First-principles data

Mg₄IrGa in I4/mcm by r2SCAN meta-GGA => spectral width of the hyperbolic regime 0.00 eV, average interband ε₂ between 800 and 2500 nm 34
Cu2AuAl in Pmmn by r2SCAN meta-GGA => spectral width of the hyperbolic regime 0.00 eV, average interband ε₂ between 800 and 2500 nm 32
La₂Zn₃Ga in Fmmm by r2SCAN meta-GGA => spectral width of the hyperbolic regime 0.00 eV, average interband ε₂ between 800 and 2500 nm 32
LuAg₄ in I4/m by r2SCAN meta-GGA => spectral width of the hyperbolic regime 0.00 eV, average interband ε₂ between 800 and 2500 nm 21
BaPd₂Si₂ in Cmcm by r2SCAN meta-GGA => spectral width of the hyperbolic regime 0.00 eV, average interband ε₂ between 800 and 2500 nm 15
Ti₃Rh₂Zn in P-3m1 by r2SCAN meta-GGA => spectral width of the hyperbolic regime 0.00 eV, average interband ε₂ between 800 and 2500 nm 48
Sr₂Pd₃Si₂ in C2/m by r2SCAN meta-GGA => spectral width of the hyperbolic regime 0.14 eV, average interband ε₂ between 800 and 2500 nm 29
Sc₄MgCu in P4/mmm by r2SCAN meta-GGA => spectral width of the hyperbolic regime 0.00 eV, average interband ε₂ between 800 and 2500 nm 34
Ni₅Zn₄Ga in P4/mmm by r2SCAN meta-GGA => spectral width of the hyperbolic regime 0.00 eV, average interband ε₂ between 800 and 2500 nm 21
Mg2Ag9In in P4/mmm by r2SCAN meta-GGA => spectral width of the hyperbolic regime 0.00 eV, average interband ε₂ between 800 and 2500 nm 19
Mg₂Hf₂Zr in I4/mmm by r2SCAN meta-GGA => spectral width of the hyperbolic regime 0.00 eV, average interband ε₂ between 800 and 2500 nm 46
CaAg in Pnma by r2SCAN meta-GGA => spectral width of the hyperbolic regime 0.00 eV, average interband ε₂ between 800 and 2500 nm 33
tellurium in C2/m by r²SCAN+rVV10 => spectral width of the hyperbolic regime 0.24 eV, average interband ε₂ between 800 and 2500 nm 138
SrCu₆As₄ in I4/mmm by r2SCAN meta-GGA => spectral width of the hyperbolic regime 0.00 eV, average interband ε₂ between 800 and 2500 nm 20
Sc₂Cu₂Zn in Immm by r2SCAN meta-GGA => spectral width of the hyperbolic regime 0.00 eV, average interband ε₂ between 800 and 2500 nm 47
Sr2ZnIn2 in C2/m by r2SCAN meta-GGA => spectral width of the hyperbolic regime 0.00 eV, average interband ε₂ between 800 and 2500 nm 25
Mg₃Au₂Ga in Immm by r2SCAN meta-GGA => spectral width of the hyperbolic regime 0.00 eV, average interband ε₂ between 800 and 2500 nm 37
Hf₃Zr₄ in P6₃/m by r2SCAN meta-GGA => spectral width of the hyperbolic regime 0.00 eV, average interband ε₂ between 800 and 2500 nm 39
Ca₄CuIn in C2/c by r2SCAN meta-GGA => spectral width of the hyperbolic regime 0.00 eV, average interband ε₂ between 800 and 2500 nm 39
BaAgAu in P-6m2 by r2SCAN meta-GGA => spectral width of the hyperbolic regime 0.00 eV, average interband ε₂ between 800 and 2500 nm 18
Rh₃Te₂ in P2₁/m by r2SCAN meta-GGA => spectral width of the hyperbolic regime 0.00 eV, average interband ε₂ between 800 and 2500 nm 33
LiY₆In₅ in Cmmm by r2SCAN meta-GGA => spectral width of the hyperbolic regime 0.00 eV, average interband ε₂ between 800 and 2500 nm 27
SrPdZn₂Si in Imm2 by r2SCAN meta-GGA => spectral width of the hyperbolic regime 0.00 eV, average interband ε₂ between 800 and 2500 nm 23
Sc₆As₃P₂Te in C2/m by r2SCAN meta-GGA => spectral width of the hyperbolic regime 0.00 eV, average interband ε₂ between 800 and 2500 nm 5.2